Calculated properties

InSnVBr6 (P312)
functional: LDA
maximum local spin moment: 2.415 μB

ScZrAl (I4mm)
functional: r²SCAN
volume: 21.0 Å^3/atom

Ca3Cu2O4Br2 (I4/mmm), 2D sheet, 2 ML
functional: MGGAC
average DOS within approximately ±0.2 eV of the Fermi level: 0.142 states/eV per atom

HfSc3Ge4Sb4 (I4mm)
functional: r²SCAN
mass per unit volume: 7.094 g cm⁻³
average nearest-neighbor distance: 2.833 Å
lattice parameter a: 5.375 Å
c: 17.68 Å
avg. distance from Hf to its 9 NNs: 2.951 Å
avg. distance from Sc to its 9 NNs: 2.972 Å

Ca2YGa6 (P6/mmm), (10-10) surface, 12.7 Å film
functional: HSE12s
work function Φ: 4.16 eV

orthorhombic lanthanum indate (Pnma)
functional: DD-RSH-CAM
calculated largest energy gap near the Fermi level: 5.369 eV
calculated energy separation between the highest filled and lowest empty states: 5.369 eV

NbTi2Mo2S10 (Cm)
functional: r2SCAN+D3(BJ)
average DOS within approximately ±0.4 eV of the Fermi level: 0.471 states/eV per atom

Ti2CrCN2 (Immm), (010) surface, 8.3 Å film
functional: r²SCAN
average DOS within approximately ±0.2 eV of the Fermi level: 0.274 states/eV per atom
spin polarization P close to the Fermi level: 17.57 %
maximum local spin moment: 2.628 μB

YSc2Cu, (110)-oriented film, about 8 Å thick, orientation given in the ordered crystal's axes, with hafnium in place of the outermost scandium
functional: optB88-vdW
average DOS within approximately ±0.2 eV of the Fermi level: 1.468 states/eV per atom
spin polarization P close to the Fermi level: -0.15 %
maximum local spin moment: 0.026 μB

NaLiZnTe2 (P3m1), (11-20) facet, 6.6 Å thick film
functional: r²SCAN
ionization potential: 5.27 eV

Y3RhPd2InSn2 (Cm)
functional: r²SCAN
lattice parameter a: 7.699 Å
lattice parameter b: 13.39 Å
c: 3.739 Å

Cu2ZnAlGa (Fmm2)
functional: r²SCAN
avg. distance from Ga to its 10 NNs: 2.672 Å

Zr3C2O (C2/m)
functional: SevenNet-0 (machine-learned potential)
wavenumber of the lowest-lying optical phonon at the Brillouin zone centre (negative if imaginary): 143.9 cm-1

copper(II) tetracyanoborate (CuB2C8N8), neutral missing C atom (v(C)) (site 1 of 3) in a sheet, supercell of 19 atoms
functional: r2SCAN+D4
remark: doubtful
ionization potential: 7.91 eV

TiTa2Nb3C3 (R3), neutral Ti vacancy, 36-atom cell
functional: HISS
average DOS within approximately ±0.4 eV of the Fermi level: 0.357 states/eV per atom

Li2PbGeSe4 (I-42m)
functional: PBEsol
calculated largest energy gap near the Fermi level: 1.427 eV
calculated energy separation between the highest filled and lowest empty states: 1.427 eV